Computed values

formula & symmetry & case & observed & theory & result \\
\hline
monoclinic B$_3$CN$_2$Na & Pm & spin-unpolarized & - & DFT-r2SCAN & crystallographic density D$_x$ 1.99 g cm⁻³; cohesive energy 6.11 eV per atom \\
ZrTi3Fe8 & P-4m2 & - & - & DFT-r2SCAN & crystallographic density D$_x$ 6.89 g cm⁻³; formation energy with respect to competing phases 3 meV atom⁻¹; cohesive energy 4.97 eV per atom; electronic density of states at the Fermi level N(E$_F$) 0.67 per eV per atom \\
rhombohedral GaLi$_5$Pb & R3m & - & - & DFT-r2SCAN & crystallographic density D$_x$ 4.27 g cm⁻³; formation energy with respect to competing phases 38 meV atom⁻¹; cohesive energy 2.27 eV per atom; electronic density of states at the Fermi level N(E$_F$) 0.23 per eV per atom \\
cubic OsV$_3$ & Pm-3n & - & - & DFT-PBE & crystallographic density D$_x$ 10.42 g cm⁻³; formation energy with respect to competing phases 23 meV atom⁻¹; cohesive energy 6.47 eV per atom; electronic density of states at the Fermi level N(E$_F$) 0.85 per eV per atom \\
trigonal MoNi$_8$ & P-31m & - & - & DFT-PBE & crystallographic density D$_x$ 9.21 g cm⁻³; cohesive energy 4.96 eV per atom; electronic density of states at the Fermi level N(E$_F$) 1.24 per eV per atom \\
trigonal As$_2$C$_2$Ta$_3$W & P3m1 & - & - & DFT-r2SCAN & crystallographic density D$_x$ 13.32 g cm⁻³; formation energy with respect to competing phases 102 meV atom⁻¹; cohesive energy 7.04 eV per atom; electronic density of states at the Fermi level N(E$_F$) 0.41 per eV per atom \\
monoclinic O$_5$V$_2$ & C2/m & - & O5V2 (Pmmn): density = 3.36 g/cm³ (293 K); O5V2 (orthorhombic, Pmmn): cohesive energy = 3802 kJ/mol (atomization energy at 0 K) & r2SCAN+rVV10 & crystallographic density D$_x$ 3.24 g cm⁻³; formation energy with respect to competing phases 29 meV atom⁻¹; cohesive energy 5.91 eV per atom \\
cubic H$_3$MnNa & Pm-3m & - & - & DFT-r2SCAN & crystallographic density D$_x$ 2.73 g cm⁻³; formation energy with respect to competing phases 34 meV atom⁻¹; cohesive energy 2.41 eV per atom; electronic density of states at the Fermi level N(E$_F$) 0.24 per eV per atom \\
MnVO4 & I41md & - & - & PBE+U & crystallographic density D$_x$ 4.48 g cm⁻³ \\
monoclinic Ag$_3$NbO$_4$ & P2/c & - & - & DFT-r2SCAN & crystallographic density D$_x$ 7.19 g cm⁻³; formation energy with respect to competing phases 58 meV atom⁻¹; cohesive energy 4.61 eV per atom \\
monoclinic Ag$_2$O$_7$V$_2$ & C2/m & - & - & DFT-r2SCAN & crystallographic density D$_x$ 4.41 g cm⁻³; formation energy with respect to competing phases 59 meV atom⁻¹; cohesive energy 4.81 eV per atom \\
Li2La2Si3 & Cmcm & - & - & DFT-r2SCAN & crystallographic density D$_x$ 4.23 g cm⁻³; formation energy with respect to competing phases -22 meV atom⁻¹; cohesive energy 4.26 eV per atom; electronic density of states at the Fermi level N(E$_F$) 0.14 per eV per atom \\